Task: estimate the DFT-r2SCAN result for chlorine in an interstitial position in Al1 C1 Ti2 (P63/mmc, #194) (1 bar Cl2 atmosphere, in the absence of compound formation) (remark: not checked against measurements).
Answer: log₁₀ ceq (dissolved Cl atoms per host atom, T = 100 °C) -15.3, log₁₀ ceq (dissolved Cl atoms per host atom, T = 400 °C) -10.8 and log₁₀ ceq (dissolved Cl atoms per host atom, T = 800 °C) -8.7

Task: estimate the r2SCAN+rVV10 result for Sc-P co-doped m-Hf0.5Zr0.5O2 (P21/c), 9.38 cat% Sc and 9.38 cat% P (no applied stress, one SQS realization with cell contents Hf13Zr13Sc3P3O64) (remark: not checked against measurements).
Answer: BH 174 GPa and isotropic aggregate shear modulus, (GV + GR)/2 77 GPa

Task: estimate the DFT-r2SCAN result for an O atom (bonded to 1 Ga and 3 Zn; 3.93 Å from the defect) at interstitial H (charge +1; as a hydroxyl; nearest metals Zn at 2.3 Å, Zn at 2.5 Å, Zn at 2.5 Å, Zn at 2.6 Å and Zn at 2.7 Å) in amorphous gallium zinc oxide with an atomic Ga:Zn ratio of 1:5 (remark: such values missed their lab check; a learned potential made the glass).
Answer: C_Q(¹⁷O) 3.37 MHz and ηQ 0.79

Q: What does a mean-field microkinetic model on RPBE//rev-vdW-DF2 (worse than guessing on published processes) give for thermal ALD of MoSi2 on Si-terminated hexagonal MoSi2(10-11) from MoBr4, then SiH4, then H2 (doses: 10 Pa for 2 s then 100 Pa for 10 s then 100 Pa for 10 s, with 5 s purges) (remark: this model missed its lab check; growth from the precursor alone may be false; some by-products' volatility is assumed; saturation is unsure, as dense layers rebuild the surface; a dose's limit may be the assumed depth at some temperatures)?
A: The low-temperature edge of the ALD window for temperatures scanned from 50 to 400 °C is 375 °C and the atomic layer deposition window, upper temperature (scanned 50–400 °C) is 400 °C.

Q: What does DFT-r2SCAN give for P trapped at a vacancy of Ir in IrSi (iridium monosilicide) (Pnma, #62) (P–Ir coordination number 5, V_Ir rearranged to V_Si + Si_Ir)?
A: The net Bader charge of phosphorus is 0.22 e and the QTAIM atomic basin volume of P is 12.5 Å3.

Q: What does rev-vdW-DF2 give for trisilylamine adsorbed on bare Al(111) (coverage 0.91 per nm², intact) (remark: the same calculation in r2SCAN+rVV10 missed its lab check)?
A: The adsorption energy (negative if bound) is -0.55 eV.

Q: What does r2SCAN+rVV10 give for a surface N atom (bonded to 2 Si, and to C of the adsorbate; 2.7 Å below the adsorbate-free surface's top heavy atom) beside reacted CF2 (inserted into a surface Si-N bond) on amorphous Si2N2O with 1.7 NH2, 3.4 OH and 3.4 NH per nm² (coverage 0.85 per nm²) (remark: one small patch, and a learned potential made the glass; the surface is metastable, as it has a lower form; other products may be lower)?
A: The smallest bonded N–Si distance is 1.72 Å, the maximum N–Si bond length is 1.77 Å and the r(N_surf–C_ads) is 1.40 Å.

Task: estimate the DFT-r2SCAN result for vanadium solute at the Σ5 (210)[001] coincidence-site-lattice symmetric tilt boundary in bcc molybdenum (substituted for Mo where the boundary is most open, one solute atom per 0.89 nm² of grain boundary) (remark: this method missed its lab check).
Answer: segregation energy ΔE_seg from a bulk Mo substitutional site (negative if bound) 0.38 eV

Q: What does DFT-r2SCAN give for P in place of Mo at the coincidence heterointerface of tetragonal MoSi2(110) and pure Ru(0001) (one solute atom per 1.24 nm², with Ru strained 1.6% and 1.3% to fit a 7:19 surface-cell match at 4.2° rotation) (remark: not checked against measurements; an idealized interface, with no sites tried inside the Ru; the conductor would break within itself first)?
A: The E_seg^FS from substitutional bulk MoSi2 to the Ru fracture surface (negative = favorable) is -6.65 eV.

Q: What does rev-vdW-DF2 on r2SCAN+rVV10 geometries give for the reaction Ge-Se + HBr → Ge-Br + H-Se of one molecule with one Ge-Se bond in a-GeSe2 (a single typical 2.36 Å bond between the attacked Ge (bound to 4 Se) and the leaving Se (bound to 2 Ge, bond angle 102°)) (remark: the same calculation in r2SCAN+rVV10 missed its lab check on reaction energies; a learned potential made the glass)?
A: The energy change on reaction, starting from the free gas and the gas-free glass (negative when favoured) is 0.29 eV.

Q: What does transition-state theory on RPBE with PBEsol's prefactor give for a single Nb adatom at a B step (with a triangular microfacet) of Rh(111) (remark: the same calculation in r2SCAN+rVV10 missed its lab check on barriers; the adatom is metastable, as it's lower once it enters or rearranges the surface)?
A: The Γ_hop per path for step descent at 25 °C is 52 s⁻¹, the Γ_hop per path for step descent at 100 °C is 6900 s⁻¹, the Γ_hop per path for step descent at 250 °C is 1.8e+06 s⁻¹ and the Γ_hop per path for step descent at 400 °C is 4e+07 s⁻¹.

Task: estimate the rev-vdW-DF2 result for the band of the antisymmetric C-H stretch of CH3 bonded to Si (the lower in wavenumber of 2 such; one mode per cell) at the reacting site after the step SiMe3(NMe2) → SiMe3* + NMe2* on clean (0001) surface of the β polymorph of Si3N4 (A_cell = 1.5 nm²) (remark: such values missed their lab check in r2SCAN+rVV10; the product may have lower forms).
Answer: harmonic vibrational frequency 2998 1/cm

Task: estimate the RPBE-D3//r2SCAN+rVV10 result for acetic acid adsorbed on bare tetragonal SrTiO3(001), TiO2-ended (coverage 0.83 per nm², reacted: split into C2H3O2 (on Ti) and H (on O), 1 O-H bond opened) (remark: the real surface's reconstruction is left out; other products may be lower).
Answer: reactive adsorption energy from the gas (negative if exothermic) -1.92 eV

Q: What does LAK on r2SCAN geometries give for a Ga atom (bonded to 6 O at 1.94 to 2.10 Å) in amorphous Ga2O3 (undefected host, quenched structure no. 6) (remark: such values missed their lab check; a learned potential made the glass)?
A: The ⁷¹Ga C_Q is -8.2 MHz.

Task: estimate the HSE06-D3(BJ)//r2SCAN+rVV10 result for the reaction CH3* + H* → CH4(g) (recombinative desorption) at two top atoms that face each other across a trough (Ga-CH3 and P-H) on otherwise pristine GaP(110) surface (lateral cell size 1.25 nm²) (remark: its k-points omit Γ, so the gap may be too wide).
Answer: energy of the slab's lowest unoccupied state relative to the vacuum level after reaction and removal of any gas-phase product -3.69 eV

Task: estimate the ωB97M-V/C-PCM//B3LYP-D4 result for Si–Si bond cleavage by water in the Si cluster model SiH2(SiH3)-SiH3 in the aqueous phase (1 extra explicit H2O, pure water, direct path, no adduct) (remark: this method missed its lab check).
Answer: free energy of activation ΔG_act (25 °C, max. rise from reactants or any prior minimum) 161.5 kJ/mol and log₁₀(k_TST/s⁻¹) per bond (pure H₂O, 25 °C) -15.5

Task: estimate the DFT-r2SCAN result for wurtzite CdSe (P63mc) with Cl on 1.39% of the Se sites (2.4×10²⁰ cm⁻³) (periodic array of neutral dopants, at the undoped r2SCAN+rVV10 lattice) (remark: the same calculation in HSE06 missed its lab check).
Answer: [m_opt(SOC) − m_opt(no SOC)]/m_opt(no SOC) for the rigid-band pristine host with the same number of electrons 0.0 %

Task: estimate the HISS result for the Ge dangling bond backed by Si_2Ge, with added F, in the interface region of SiO2 on a strain-relaxed Si0.5Ge0.5(001) substrate (z = 0.9 Å into Si0.5Ge0.5, with z = 0 at interface 1) (remark: one site in one model; the site was built around H, so may be tight; a lower structure may be missing; not checked against measurements).
Answer: passivation reaction energy relative to F2 molecules, with the Fermi level at Si0.5Ge0.5 midgap (negative if exothermic) -4.29 eV and passivation reaction energy (negative if exothermic) from HF, releasing 1/2 H2, Fermi level at mid-gap of Si0.5Ge0.5 -1.25 eV

Q: What does DFT-r2SCAN give for an yttrium-on-zirconium substitution paired with hydrogen in an interstitial position in zircon (ZrSiO4) (charge 0, C1 symmetry, local vibrational mode: the 2nd highest of 4, a bend or wag of H across its bond to O) (remark: the structure may be metastable in r2SCAN)?
A: The fractional contribution of the defect's hydrogen atom to the kinetic energy of the mode is 0.90, the fractional contribution to the kinetic energy of the mode from one oxygen atom located 0.99 Å from the defect hydrogen is 0.05, the squared amplitude of the normalized mass-weighted eigenvector on a Si atom close to the defect is 0.02 and the angle of the mode eigenvector to the crystallographic c axis at the defect's hydrogen atom is 64 deg.

Q: What does HISS give for near-interface C interstitial in nitrided SiO2/4H-SiC on the polar faces (0.6 Å into the amorphous SiO2 from interface 2, the C face, (000-1), of 4H-SiC against nitrided SiO2, bonded to 2 C at charge +2, bonded to 1 C + 3 Si at charge -2) (remark: one site in one model; one charge is only metastable; includes a wider rearrangement of the stack; its depth differs with its charge; the same calculation in HSE06 missed its lab check)?
A: The Et − Ev (-1/-2), 4H-SiC is 4.91 eV.

Q: What does rev-vdW-DF2 give for the decomposition of SiHCl3* to SiHCl2* + Cl* over Co/Si-terminated CoSi(100) in the presence of coadsorbed CH2CHCH2 (3.4 nm⁻²) (lateral cell area: 1.17 nm²) (remark: the barrier may be too high, as the path starts above the reactants' lowest state; the layer rearranges into a higher form than its reference, and a lower one may exist; the barrier may be too low, as DFT didn't follow the whole path)?
A: The silicon-chlorine distance in the activated complex (bond being broken) is 3.02 Å, the magnitude of the imaginary frequency at the transition state in the rigid-slab approximation is 3 1/cm, the net Bader charge of the adsorbate at the transition state is -0.74 e and the zero-point energy correction to the forward activation energy is 0.00 eV.

Q: What does DFT-PBEsol give for the band of the O-H stretch of weakly hydrogen-bonded OH bonded to Si (the higher in wavenumber of 2 such; 2 modes per cell) at the reacting site before the step O-H* + Ru(EtCp)(dmpd) → O-Ru(EtCp)* + Hdmpd (dmpd = 2,4-dimethylpentadienyl) on (101)-oriented alpha-cristobalite SiO2 with 4.9 Q3 Si-OH surface sites per nm² (A_cell = 1.6 nm²)?
A: The d_avg of the bonds involved in the stretching mode is 0.979 Å.

Task: estimate the r2SCAN with HSE06 band edges result for tungsten in an interstitial position in ordered In0.5Al0.5P (P-4m2, #115) (under the most favourable growth conditions for the dopant, Δμ_W = -0.09 eV relative to the elemental phase) (remark: a lower state may be missing; an unsure finite-size correction; not checked against measurements).
Answer: charge-state +4 formation energy (EF at the VB maximum) 2.67 eV and charge-state +3 formation energy (EF at the VB maximum) 2.68 eV

Q: What does HISS give for N_O near the a-Al2O3/a-InGa3Zn2O8 interface (1.2 Å into the amorphous Al2O3 from interface 1, at a site bonded to 2 Al + 1 Ga, Fermi level at the VBM of amorphous InGa3Zn2O8, against N2 molecules and O2 molecules) (remark: one site in one model; includes a wider rearrangement of the stack; not converged with the cell's size; not checked against measurements)?
A: The formation energy (q = +5) is -4.78 eV.

Task: estimate the ωB97M-V//ωB97X-D3(BJ) result for an intermediate of the gas-phase ligand exchange MoHCp(CO)3 + AlCl3 → MoHCl(CO)3 + AlCpCl2 (singlet state, old and new bonds both present) (remark: not checked against measurements).
Answer: 298 K enthalpy referenced to the isolated reactants 21.4 kJ/mol

Task: estimate the TASK on r2SCAN geometries result for MgZnO2 in space group Pmc2₁ with 3.12% Zr substitution on the Mg sublattice, 6.6×10²⁰ cm⁻³ (ordered alloy, neutral dopants in a periodic supercell, undoped r2SCAN lattice parameters, without SOC) (remark: not checked against measurements).
Answer: ΔE on doping of the lowest split VBM level -0.047 eV, lowest-sublevel spectral weight of the split valence band edge Ev 28 %, dopant-induced energy shift of the second-lowest-lying state split from the valence-band edge 0.032 eV and spectral weight of the second-lowest sublevel of the split valence band edge 56 %

Q: What does ωB97M-V//ωB97X-D3(BJ) give for gaseous MnCp(CO)(PF3)⁺ (quartet, cation of: carbonyl(cyclopentadienyl)(trifluorophosphine)manganese) (remark: a ground state's spin is unsure)?
A: The sextet–quartet electronic energy gap, E(sextet) − E(quartet) is 0.14 eV.

Q: What does DFT-r2SCAN give for an O atom (bonded to 2 Ga and 1 Zn; 3.18 Å from the defect) at an O vacancy (charge 0; the missing O was bonded to 1 Ga and 2 Zn; nearest metals Ga at 1.4 Å, Zn at 1.5 Å, Zn at 1.8 Å, Ga at 3.3 Å and Ga at 3.4 Å) in amorphous gallium zinc oxide with an atomic Ga:Zn ratio of 1:1 (remark: not checked against measurements; a learned potential made the glass; with the core hole its sign may differ)?
A: The O 1s binding energy shift in the initial-state approximation, relative to the O mean in the pristine film is 0.21 eV and the ΔEB(O 1s, initial state) with respect to the same site in the defect-free cell is 0.10 eV.

Task: estimate the r2SCAN ΔSCF on r2SCAN+rVV10 geometries result for an F atom (bonded to 2 Hf of the surface) of reacted HF (split into F (on Hf) and H (on N)) on aminated monoclinic HfO2(001), with 3.8 bridging NH2 and 3.8 bridging OH per nm² (coverage 0.95 per nm²) (remark: its lab check passed, but had no case like this; the surface is metastable, as it has a lower form; other products may be lower).
Answer: F 1s binding energy (referenced to the vacuum level of the adsorbate-free surface, calibrated to one measured line) 689.32 eV

Task: estimate the DFT-r2SCAN result for an P atom occupying an Ti site in amorphous Ti38B25N37 (averaged over sites) (remark: not checked against measurements; a learned potential made the glass).
Answer: E_f of the substitutional defect relative to bulk P and bulk Ti 3.68 eV

Q: What does HSE06 on r2SCAN geometries give for an O atom (bonded to 3 Ga and 1 Zn; 2.96 Å from the defect) at an O vacancy with one H 2.6 Å away (charge -1; as H on metal; the missing O was bonded to 1 Ga and 3 Zn; the metals nearest to the vacant site are Ga at 1.5 Å, Zn at 1.7 Å, Zn at 1.8 Å, Zn at 3.0 Å and Ga at 3.3 Å) in amorphous mixed oxide of indium, gallium and zinc in the atomic proportions 1:3:2 (remark: such values missed their lab check; a learned potential made the glass; metals trap two of the electrons, and in HSE06 such forms are almost never as stable as charge +1)?
A: The C_Q(¹⁷O) is 3.10 MHz.

Task: estimate the harmonic transition-state theory on optB88-vdW//rev-vdW-DF2 result for the reaction Ru(hfac)2(CO)2* → Ru(CF3C(O)CC(CF3)O)(hfac)(CO)2* + H* on Ru(0001) precovered with 23.9 B per nm² (1.59 nm² cell, hfac: hexafluoroacetylacetonate) (remark: the same calculation in rev-vdW-DF2 missed its lab check on clean surfaces' barriers; the barrier may be too high, as the path starts above the reactants' lowest state; the search may have missed a lower arrangement of the layer; may be too fast, as any rise to the separated fragments isn't counted).
Answer: log10(k1/s⁻¹), forward step, T = 200 °C -0.1, log10(k1/s⁻¹), forward step, T = 300 °C 2.2, log10(k1/s⁻¹), forward step, T = 400 °C 3.8 and log10 of the reaction probability per gas-surface collision at 300 °C -6.2